## Al2 Co2 La1 Pt1 in Cccm
DFT (PBEsol) results
electronic density of states near the Fermi level (within about 0.4 eV): 0.840 states/eV per atom
isotropic shear modulus μ (Hill approximation): 76.92 GPa
VRH-averaged elastic modulus E: 195.6 GPa
highest zone-center phonon frequency of the computed cell: 408.6 1/cm
Poisson's ratio from the Hill-averaged bulk and shear moduli: 0.271
longitudinal wave speed c_L in a polycrystal: 5.284 km s⁻¹

## Ni4Al in I4/m
DFT (PBEsol) results
electronic density of states near the Fermi level (within about 0.4 eV): 1.324 states/eV per atom

## Mg2Rh2Ge in C2/m
DFT (r2SCAN) results
electronic density of states near the Fermi level (within about 0.4 eV): 0.402 states/eV per atom

## Co1 Rh3 Se8 in R-3m
v2-sregTM results
electronic density of states near the Fermi level (within about 0.4 eV): 0.754 states/eV per atom

## AuAgIn4 in P4/mmm
HISS results
electronic density of states near the Fermi level (within about 0.4 eV): 0.281 states/eV per atom

## Al3 C2 N1 Ti6 in Cm, -2.4% equibiaxial strain in (010)
DFT (r2SCAN) results
electronic density of states near the Fermi level (within about 0.4 eV): 0.411 states/eV per atom
E_strained − E_unstrained: 17.52 meV per atom
⟨σ_∥⟩ (tension positive): -9.031 GPa

## rock-salt TiC in Fm-3m
DFT (r2SCAN) results
electronic density of states near the Fermi level (within about 0.4 eV): 0.141 states/eV per atom

## Hf1 In2 Ti5 in Cmmm
r2SCAN+D3(BJ)-ATM results
remark: doubtful: the average over energy may be far from the value at the Fermi level itself, and can even change the other way
electronic density of states near the Fermi level (within about 0.4 eV): 0.980 states/eV per atom

## Mo2 S1 Se3 in P-3m1, at the lattice parameters of Ti2SSe3
DFT (r2SCAN) results
electronic density of states near the Fermi level (within about 0.4 eV): 0.646 states/eV per atom

## C1 Si2 in P2/m
hybrid DFT (HSE06) results
electronic density of states near the Fermi level (within about 0.4 eV): 0.119 states/eV per atom

## Al2 As1 Ga1 In1 N3 in Pm
DFT (r2SCAN) results
electronic density of states near the Fermi level (within about 0.4 eV): 0.083 states/eV per atom
highest zone-center phonon frequency of the computed cell: 603.2 1/cm
mixing energy relative to Ga2Al2N3As and In2Al2N3As in the Pm structure: 57.57 meV per atom

## FeIr3 in P4/mmm, +1.2% biaxial strain in the (110) plane
DFT (r2SCAN) results
electronic density of states near the Fermi level (within about 0.4 eV): 0.937 states/eV per atom
highest zone-center phonon frequency of the computed cell: 214.7 1/cm
highest spin moment of any atom: 3.258 Bohr magnetons
E_strained − E_unstrained: 7.688 meV per atom
⟨σ_∥⟩ (tension positive): 7.217 GPa

## Hf1 Nb2 Se8 Ti1 in C2/m
HSE06+D3(BJ) results
electronic density of states near the Fermi level (within about 0.4 eV): 0.348 states/eV per atom
highest zone-center phonon frequency of the computed cell: 320.8 1/cm
mixing energy relative to HfNbSe4 and TiNbSe4 in the P2/m structure: 5.727 meV per atom

## Rh5 Sn1 in Cmmm
hybrid DFT (HSE06) results
electronic density of states near the Fermi level (within about 0.4 eV): 0.760 states/eV per atom

## Sn13C in I-4m2
DFT (PBEsol) results
electronic density of states near the Fermi level (within about 0.4 eV): 0.219 states/eV per atom

## C2 Mo1 Si1 Ti2 in P3m1
HSE03 results
electronic density of states near the Fermi level (within about 0.4 eV): 0.342 states/eV per atom